Calculated properties

When layered monoclinic GeSe2 (orbitals: Ge Se) is calculated with r2SCAN+rVV10, the calculated excess of a free layer's least direct gap over its band gap is 0.00 eV, the depth of a free layer's highest filled level below the vacuum's is 6.09 eV, the step in the vacuum level across a free layer is 0.00 eV, the calculated excess of a free layer's band gap over the crystal's is 0.33 eV and the net moment of a free layer is 0 μB per nm². When Si2Se in Pmmn (orbitals: Se Si) is calculated with r2SCAN+D4, the calculated excess of a free layer's least direct gap over its band gap is 0.00 eV, the depth of a free layer's highest filled level below the vacuum's is 4.84 eV, the step in the vacuum level across a free layer is 0.00 eV, the calculated excess of a free layer's band gap over the crystal's is 0.12 eV and the net moment of a free layer is 0 μB per nm². When Pb2Bi2Se5 in P-3m1 (orbitals: Bi Pb Se) is calculated with r2SCAN+rVV10, the calculated excess of a free layer's least direct gap over its band gap is 0.09 eV, the depth of a free layer's highest filled level below the vacuum's is 5.97 eV, the step in the vacuum level across a free layer is 0.00 eV, the calculated excess of a free layer's band gap over the crystal's is 0.28 eV and the net moment of a free layer is 0 μB per nm². When InSbTe3 in R3m is calculated with r2SCAN+rVV10, the calculated excess of a free layer's least direct gap over its band gap is 0.70 eV, the depth of a free layer's highest filled level below the vacuum's is 5.21 eV, the step in the vacuum level across a free layer is 0.48 eV, the calculated excess of a free layer's band gap over the crystal's is 0.34 eV and the net moment of a free layer is 0 μB per nm². We ran r2SCAN+rVV10 on Bi2Ge2Se5 in P-3m1 (orbitals: Bi Ge Se) and found that its calculated excess of a free layer's least direct gap over its band gap is 0.07 eV, its depth of a free layer's highest filled level below the vacuum's is 5.62 eV, its step in the vacuum level across a free layer is 0.00 eV, its calculated excess of a free layer's band gap over the crystal's is 0.25 eV and its net moment of a free layer is 0 μB per nm². We ran r2SCAN+D3 on hexagonal GaS and found that its calculated excess of a free layer's least direct gap over its band gap is 0.45 eV, its depth of a free layer's highest filled level below the vacuum's is 6.47 eV, its step in the vacuum level across a free layer is 0.00 eV, its calculated excess of a free layer's band gap over the crystal's is 0.92 eV and its net moment of a free layer is 0 μB per nm². We ran r2SCAN+D3 on CdI2-type SiS2 (orbitals: S Si) and found that its calculated excess of a free layer's least direct gap over its band gap is 0.64 eV, its depth of a free layer's highest filled level below the vacuum's is 6.74 eV, its step in the vacuum level across a free layer is 0.00 eV, its calculated excess of a free layer's band gap over the crystal's is 0.05 eV and its net moment of a free layer is 0 μB per nm². When MnGe2Se4 in C2/m is calculated with r2SCAN+rVV10, the calculated excess of a free layer's least direct gap over its band gap is 0.00 eV, the depth of a free layer's highest filled level below the vacuum's is 4.99 eV, the step in the vacuum level across a free layer is 0.00 eV, the calculated excess of a free layer's band gap over the crystal's is -0.06 eV and the net moment of a free layer is 0 μB per nm². We ran r2SCAN+rVV10 on TlLaTiO4 in P4/nmm and found that its calculated excess of a free layer's least direct gap over its band gap is 0.11 eV, its depth of a free layer's highest filled level below the vacuum's is 4.87 eV, its step in the vacuum level across a free layer is 0.00 eV, its calculated excess of a free layer's band gap over the crystal's is 0.23 eV and its net moment of a free layer is 0 μB per nm². We ran rev-vdW-DF2 on tetradymite-type Bi2Te2Se in R-3m and found that its calculated excess of a free layer's least direct gap over its band gap is 0.33 eV, its depth of a free layer's highest filled level below the vacuum's is 5.59 eV, its step in the vacuum level across a free layer is 0.00 eV, its calculated excess of a free layer's band gap over the crystal's is 0.72 eV and its net moment of a free layer is 0 μB per nm². We ran optB86b-vdW on Hg(SCN)2 in C2/m and found that its calculated excess of a free layer's least direct gap over its band gap is 0.07 eV, its depth of a free layer's highest filled level below the vacuum's is 6.09 eV, its step in the vacuum level across a free layer is 0.00 eV, its calculated excess of a free layer's band gap over the crystal's is 0.31 eV and its net moment of a free layer is 0 μB per nm². We ran r2SCAN+D3 on BiSe2 in C2/m (orbitals: Bi Se) and found that its calculated excess of a free layer's least direct gap over its band gap is 0.18 eV, its depth of a free layer's highest filled level below the vacuum's is 5.61 eV, its step in the vacuum level across a free layer is 0.00 eV, its calculated excess of a free layer's band gap over the crystal's is 0.51 eV and its net moment of a free layer is 0 μB per nm². When Ga2SeS in Pnma is calculated with r2SCAN+D4, the calculated excess of a free layer's least direct gap over its band gap is 0.09 eV, the depth of a free layer's highest filled level below the vacuum's is 6.22 eV, the step in the vacuum level across a free layer is 0.00 eV, the calculated excess of a free layer's band gap over the crystal's is 0.88 eV and the net moment of a free layer is 0 μB per nm².